Simulation summary

L12 NbRu3 (space group Pm-3m) was studied in MVS, where its DOS within ~0.4 eV of EF equals 1.079 states/eV per atom. Within DFT (PBEsol), a neutral Cu monovacancy (site 3 of 3) in Cu9MgSn2 (space group C2/m) (36-atom simulation cell) is found to have a DOS within ~0.4 eV of EF of 0.355 states/eV per atom. CaPtSi (space group P21/c) was studied in DFT (r2SCAN), where its DOS within ~0.4 eV of EF equals 0.247 states/eV per atom. Within DFT (PBEsol), AsBa2Sb (space group Cm) is found to have a DOS within ~0.4 eV of EF of 0.299 states/eV per atom and an enthalpy of mixing ΔH_mix from the C2/m end members BaSb and BaAs of 23.15 meV/atom.